First-principles data

Crystal, Case, Method, Remark, Result
non-crystalline HfO2 with 6.7 surface OH groups per square nanometer, "reaction [C4H9S]* + HfI4 → I* + [C4H9S]HfI3 at a full inhibitor layer of butanethiol (bound by BuSH + OH* → C4H9S* + H2O; 3.3 per nm²), 1.19 nm² periodic slab, gas held at 10 Pa", transition-state theory on HSE06-D3(BJ)//r2SCAN+rVV10, "not checked against measurements; from a constrained structure, not a true saddle; in the adsorbed product the ligand only bridges to the surface; one patch of a glass that a learned potential made; with estimated vibrations", "log kb (base 10, backward reaction, s⁻¹) at 250 °C 9.1"
pristine C54-TiSi2(001), "reaction EtOH → OEt* + H* (by O-H scission; EtOH = ethanol), 1.57 nm² periodic slab, gas held at 10 Pa", transition-state theory on optB88-vdW//r2SCAN+rVV10, r2SCAN+rVV10 missed its lab check on sticking probabilities; other bonds change too; the slab has a lower form, "log kb (base 10, backward reaction, s⁻¹) at 250 °C 1.2"
bare tungsten(110), "reaction Hf(NEtMe)4 → C12H31HfN4* + H* (by C-H scission; Hf(NEtMe)4 = tetrakis(ethylmethylamido)hafnium) at a full inhibitor layer of trimethoxy(propyl)silane (bound by Si(nPr)(OMe)3 → SiC5H13O2* + CH2O* + ½ H2; 2.0 per nm²), 1.48 nm² periodic slab, gas held at 10 Pa", transition-state theory on optB88-vdW//r2SCAN+rVV10, "not checked against measurements; a product has no bond to the surface, and might desorb; an unconfirmed saddle; the inhibitors move aside, over an unknown barrier; with estimated vibrations", "log kb (base 10, backward reaction, s⁻¹) at 250 °C 8.8"
non-crystalline Ta2O5 with 4.7 surface OH groups per square nanometer, "reaction O-H* + Ru(PhEt)(Et-chd) → O-Ru(PhEt)(Et-chd·H)* (Ru(PhEt)(Et-chd) = (1-ethyl-1,4-cyclohexadiene)(ethylbenzene)ruthenium), 1.27 nm² periodic slab, gas held at 10 Pa", transition-state theory on optB88-vdW//r2SCAN+rVV10, r2SCAN+rVV10 missed its lab check on sticking probabilities; a lower path may exist; a structure isn't fully relaxed; one patch of a glass that a learned potential made; the path runs on past a lower product; the slab has a lower form; with estimated vibrations, "log kb (base 10, backward reaction, s⁻¹) at 250 °C 11.8"
non-crystalline Al2O3 with 7.2 surface OH groups per square nanometer, "reaction O-H* + WF6 → O-WF5* + HF at a full inhibitor layer of bis(dimethylamino)dimethylsilane (bound by SiMe2(NMe2)2 + H* → SiC4H12N* + C2H7N; 1.8 per nm²), less one molecule per cell,, 1.11 nm² periodic slab, gas held at 10 Pa", transition-state theory on HSE06-D3(BJ)//r2SCAN+rVV10, not checked against measurements; one patch of a glass that a learned potential made; other bonds change too; the slab has a lower form; with estimated vibrations, "log kb (base 10, backward reaction, s⁻¹) at 400 °C -0.1; Ea,des of the gaseous product at 400 °C (Arrhenius) 0.60 eV; decadic logarithm of the rate constant for release of the gaseous product from the surface in s⁻¹ at 400 °C 11.3"
bare Ru(0001), "reaction [C5H7O2]* + MoCl5 → Cl* + [C5H7O2]MoCl4* at a full inhibitor layer of acetylacetone (enol) (bound by Hacac → C5H7O2* + ½ H2; 2.5 per nm²), 1.57 nm² cell, gas at 10 Pa", transition-state theory on optB88-vdW//r2SCAN+rVV10, "not checked against measurements; from a constrained structure, not a true saddle; the top may be a constrained point on the way into the layer; with estimated vibrations", "log kb (base 10, backward reaction, s⁻¹) at 400 °C 5.7"
bare Mo(110), "reaction MoO2(acac)2 → C10H13MoO6* + H* (by C-H scission; MoO2(acac)2 = bis(acetylacetonato)dioxomolybdenum) at a full inhibitor layer of acetic acid (bound by AcOH → C2H3O* + O* + ½ H2; 3.9 per nm²), less one molecule per cell,, 1.54 nm² cell, gas at 10 Pa", transition-state theory on rev-vdW-DF2//r2SCAN+rVV10, not checked against measurements; no path to this product was searched; with estimated vibrations, "log kb (base 10, backward reaction, s⁻¹) at 250 °C 5.1"
"hydroxylated m-ZrO2(-111), bridging OH coverage 4.5 nm⁻²", "reaction O-H* + MoCl5 → O-MoCl4* + HCl, 1.33 nm² periodic slab, gas held at 10 Pa", transition-state theory on optB88-vdW//r2SCAN+rVV10, r2SCAN+rVV10 missed its lab check on sticking probabilities; a lower path may exist; with estimated vibrations, "log kb (base 10, backward reaction, s⁻¹) at 250 °C 1.4; log10 of the reaction probability per impingement at T = 250 °C 0.0"